DFT results

- O vacancy occupied by two H in amorphous In-Ga-Zn oxide with In:Ga:Zn = 10:1:1: HISS (remark: a learned potential made the glass; not checked against measurements; in r2SCAN it would probably ionise first at some sites) standard deviation over sites of the lowest single-hop migration barrier for H moving between metal atoms, charge state 0 0.33 eV
- amorphous In-Ga-Zn-O (In:Ga:Zn = 1:2:1), Ga atom (bonded to 4 O; 2.89 Å from the defect) at an O vacancy holding one H (charge -1; as H on metal; the missing O was bonded to 3 In and 1 Ga; nearest metals Ga at 2.3 Å, In at 2.3 Å, In at 2.4 Å, In at 2.5 Å and Zn at 3.1 Å): DFT (r2SCAN) (remark: not checked against measurements; a learned potential made the glass; it may ionize in a larger cell; metals trap two of the electrons, and in HSE06 such forms are almost never as stable as charge +1; includes a lasting rearrangement of the glass; without the cell's charged background, about 0.2 eV higher per unit of positive charge; with the core hole its sign may differ) initial-state ΔBE(Ga 1s) vs. the Ga mean in the defect-free film -0.17 eV, initial-state Ga 1s core-level binding energy shift relative to the same atom in the defect-free structure -0.08 eV
- wet-etch reaction in which aqueous F⁻ breaks the Si-Si bond of silicon modeled as a SiH2(OH)-SiF3 cluster, 3 further explicit waters, etchant at 1 mol/L, associative path: ωB97M-V/C-PCM//B3LYP-D4 (remark: this method missed its lab check) ΔG_RC relative to isolated reactants (T = 25 °C) 10.1 kJ/mol, Gibbs free energy of the first transition state (Si-F bond formation) relative to the separated reactants at 25 °C 23.6 kJ/mol, Gibbs free energy of the first intermediate (adduct) relative to the separated reactants at 25 °C -17.2 kJ/mol, relative Gibbs energy of TS2 (Si-Si cleavage, 25 °C, separated reactants = 0) -11.5 kJ/mol, ΔG of the second intermediate vs. separated reactants (bond broken, new group bound to the center, 25 °C) -19.9 kJ/mol, relative Gibbs energy of IM3 at 25 °C (bond broken, new group bound to the center, separated reactants = 0) -14.5 kJ/mol
- homonuclear pair of neutral oxygen atoms in isolation, lowest electronic state found, spin-unrestricted: scalar-relativistic r2SCAN net number of unpaired electrons at 0.35 Å 2, net number of unpaired electrons at 0.4 Å 2, net number of unpaired electrons at 0.45 Å 2, net number of unpaired electrons at 0.5 Å 2, net number of unpaired electrons at 0.6 Å 2, net number of unpaired electrons at 0.8 Å 2
- wurtzite ZnO [P63mc], N on O's site next to a vacancy of O, in its lowest form at each charge: DFT (r2SCAN) (remark: one charge would lose its carrier to a band; not checked against measurements) (+2/+1) thermodynamic transition level above the valence band edge -0.10 eV, dε(+2/+1)/dP, referenced to the VBM -13 meV/GPa, pressure dependence of the (+2/+1) level depth below E_C, d(E_C − E_T)/dP 23 meV/GPa
- CHCC adsorbed on Ni/Si-terminated NiSi(111): rev-vdW-DF2 net atoms-in-molecules (AIM) charge of the adsorbate -2.94 e, work function change upon adsorption at one adsorbate per 1.16 nm² -0.12 eV, highest unscaled harmonic adsorbate frequency ω_max 2968 cm⁻¹
- ferroelectric Pca2_1 Hf0.5Zr0.5O2(001) film sandwiched between Ti-terminated TiN(111) electrodes under short-circuit conditions, 8 cation planes thick, ordered alloy, rock-salt TiN strained to fit the film, abrupt single-domain model, polarization counted from cubic fluorite, with 1/6 O added for each outermost cation at its top interface, polarized away from the top interface, planes counted from the interface that the polarization points away from: r2SCAN+rVV10 (remark: not checked against measurements; the film became distorted at an interface) cation ⟨q_Bader⟩ in cation layer 1 2.28 e, cation ⟨q_Bader⟩ in cation layer 2 2.67 e, cation ⟨q_Bader⟩ in cation layer 3 2.67 e, cation ⟨q_Bader⟩ in cation layer 4 2.67 e, cation ⟨q_Bader⟩ in cation layer 5 2.67 e, cation ⟨q_Bader⟩ in cation layer 6 2.63 e
- Cu(111) (clean surface), O atom (bonded to H and C; donating an H bond to O) of intact adsorbed acetylacetone (enol), coverage 1.14 per nm²: r2SCAN on r2SCAN+rVV10 geometries net Bader charge of the oxygen atom in the ground state -1.24 e, Q_Bader of O (final state, incl. core-hole charge) -0.78 e, gain in QTAIM electron population of the adsorbate due to the core hole (exaggerates the charge transfer) 0.67
- HexSH adsorbed on bare W(110), coverage 0.88 per nm², intact: r2SCAN+rVV10 (remark: at best metastable, as a reacted form is lower in r2SCAN+rVV10) shortest S_ads–W_surf bond distance 2.42 Å, largest S-H bond length change upon adsorption 0.022 Å, largest S-C bond length change upon adsorption 0.019 Å, largest C-H bond length change upon adsorption 0.010 Å
- the gas-phase dissociative ionization e⁻ + AuMe(NH3) → Au(NH3)⁺ + CH3 + 2 e⁻: CCSD(T)//ωB97X-D3(BJ) (remark: not checked against measurements) thermodynamic energy threshold E_thr at 0 K 10.18 eV
- (100) HfF4, reaction Hf(HCOO)* + F* + HCOOH(g) → Hf(HCOO)2* + HF(g) at a top Hf atom (originally bonded to 6 F), 1.52 nm² cell: r2SCAN+rVV10 (remark: not checked against measurements) ligand-uptake reaction energy -0.23 eV
- a-InGaO (In:Ga = 2:1), O atom (bonded to 2 In and 1 Ga; 3.33 Å from the defect) (the higher in coupling of 2 such) at an O vacancy holding two H (charge +2; as one H on metal and a hydroxyl; the missing O was bonded to 3 In and 1 Ga; nearest metals In at 2.1 Å, Ga at 2.1 Å, In at 2.4 Å, In at 2.6 Å and In at 3.3 Å): LAK on r2SCAN geometries (remark: such values missed their lab check; a learned potential made the glass) oxygen-17 quadrupolar coupling C_Q 5.04 MHz
- the reaction SiH3SiH2SiH2* → SiH2SiH2* + SiH3* on Si-terminated hexagonal MoSi2(10-11): harmonic transition-state theory on r2SCAN+rVV10//rev-vdW-DF2 (remark: the same calculation in rev-vdW-DF2 missed its lab check on barriers; only an estimate, as no saddle converged; further bonds break past the saddle) log10 of the site-normalized backward rate constant in s⁻¹ at unit coverages, 300 °C -3.8
- monoclinic (P21/c) Hf0.5Zr0.5O2 with Si on 6.25% of the cation sites, clamped to the polar phase's (111) plane at -1% biaxial strain, in its own lowest orientation, one quasi-random Hf15Zr15Si2O64 cell: r2SCAN+rVV10 (remark: the monoclinic phase is strongly distorted) effective CN of Si 4.8, average bond distance of Si to its bonded neighbors 1.742 Å, effective CN of Hf 6.2, average bond distance of Hf to its bonded neighbors 2.111 Å, effective CN of Zr 6.2, average bond distance of Zr to its bonded neighbors 2.120 Å
- half-reaction [Sb(OH)4(H2O)2]⁺(aq) + 2 e⁻ → [Sb(OH)4]⁻(aq) + 2 H2O: PBE0-D3(BJ)/SMD//B3LYP-D4 with no outer waters and a literature proton hydration energy (remark: the same calculation in ωB97M-V/SMD missed its lab check; the method's mean absolute error on like measurements is 0.38 V) E⁰ vs. standard hydrogen electrode 0.43 V
- [MoO2(C2H4NO2)(OH)(H2O)] dissolved in water, distorted octahedral, singlet, ligand bound by 1 amine N and 1 carboxyl O; ligand, in any protonation state: glycinate: ωB97M-V/SMD//B3LYP-D4 with no outer waters Mo–O(carboxy) WBI 0.48, Wiberg index of the molybdenum–amine nitrogen bond 0.27, WBI_min(Mo–O_oxo) 1.70, max WBI(Mo–O_oxo) 1.77, Mo–hydroxido Wiberg BO 0.80, Wiberg bond index between molybdenum and the aqua ligand 0.16
- amorphous In-Ga-Zn-O (In:Ga:Zn = 3:1:1), O atom (bonded to 3 In; 2.37 Å from the defect) at interstitial H (charge +1; as a hydroxyl; nearest metals In at 2.5 Å, In at 2.8 Å, In at 2.9 Å, In at 3.1 Å and In at 3.1 Å): HSE06 on r2SCAN geometries (remark: such values missed their lab check; a learned potential made the glass) oxygen-17 quadrupolar coupling C_Q 6.34 MHz
- a-HfO2/a-InGaZn4O7 interface with a nearby oxygen vacancy, 5.5 Å into the amorphous InGaZn4O7 from interface 1, at a site bonded to 1 In + 3 Zn: hybrid DFT (HSE06) (remark: one site in one model; this method missed its lab check) A_iso(115In) of the atom with the highest spin population, q = +1 3123.6 MHz
- amorphous In-Ga-Zn-O (In:Ga:Zn = 2:1:3), In atom (neighbours O at 2.10, 2.13, 2.19, 2.20, 2.27 and 2.37 Å; nearest metal In at 3.06 Å; 5.25 Å from the defect) at an O vacancy (charge +1; the missing O was bonded to 2 In and 1 Zn; nearest metals In at 2.1 Å, In at 2.3 Å, Zn at 2.3 Å, In at 3.0 Å and In at 3.2 Å): DFT (r2SCAN) (remark: not checked against measurements; a learned potential made the glass; this method's Ga and In couplings were 30 to 70% too small in two measured radicals; the isotropic part lacks core polarization; this form is never the stable one in HSE06) isotropic hyperfine constant A_iso of ¹¹⁵In 98.0 MHz, ¹¹⁵In hyperfine interaction along the principal axis of weakest coupling 94.0 MHz, ¹¹⁵In hyperfine interaction along the principal axis of second-strongest coupling 94.0 MHz, ¹¹⁵In HFCC (largest-magnitude principal component) 105 MHz
- Pd2Be [I4/mmm, No. 139], r2SCAN structure: PBEsol + Boltzmann transport with a constant relaxation time (remark: the same calculation in r2SCAN missed its lab check on Hall coefficients for a constant mean free path; a component's sign depends on the scattering that is assumed) ordinary R_H at 295 K (H ∥ a, low-field limit, negative if electron-like) -0.676 ×10⁻¹⁰ m³/C, ordinary weak-field Hall coefficient at 295 K with the field along the c axis (negative for electron-like carriers) 0.048 ×10⁻¹⁰ m³/C, orientation-averaged normal Hall coefficient at 295 K (low field, negative for n-type conduction) -0.435 ×10⁻¹⁰ m³/C
- zincblende SiGe [F-43m, No. 216], Rh_Si, an ordered alloy, net spin 1 μB at charge 0 and 0 μB at charge -1: DD-r2SCAN + one-dimensional multiphonon theory with HSE06 coupling (remark: the same atoms are lower as another defect; from an extrapolated curve; depends on where the coupling is taken; such values missed their lab check badly, and real capture can be far faster) electron capture cross-section σ_n at 300 K via direct multiphonon emission, defect charge q = 0 before capture 1.6e-15 cm²
- Pd2B [Pnnm, No. 58], r2SCAN structure, axes c < a < b: r2SCAN + Boltzmann transport with a constant mean free path (remark: not checked against measurements) orbital contribution to the transverse MR ratio (3-axis avg., B·λ = 100 T·nm) 0.42 %, orbital contribution to the transverse MR ratio (3-axis avg., B·λ = 1000 T·nm) 15 %, longitudinal orbital magnetoresistance Δρ/ρ at Bℓ = 100 T nm, averaged over three axes 0.15 %, longitudinal orbital magnetoresistance Δρ/ρ at Bℓ = 1000 T nm, averaged over three axes 6.6 %
- Al3Ti [I4/mmm, No. 139], single Ti self-diffusion hop by the vacancy mechanism, 3.83 Å jump with fractional vector 0, -1, 0, D022 structure: LAK + a wind-force scattering model (remark: the same calculation in r2SCAN missed its lab check; another atom leaves its site on the way; its sign is often wrong in transition metals) electron-wind coefficient K = Z*_wind ρ for current along the jump (negative for a push along the electron flow) -659 uOhm cm
- Ta2Be [I4/mcm, No. 140]: LAK (remark: not checked against measurements) ρλ along the a axis at constant λ 15.1 ×10⁻¹⁶ Ω m², (ρ₀λ)_c, constant mean free path 10.3 ×10⁻¹⁶ Ω m², product of bulk resistivity and electron mean free path, averaged over current directions, with constant mean free path 13.1 ×10⁻¹⁶ Ω m²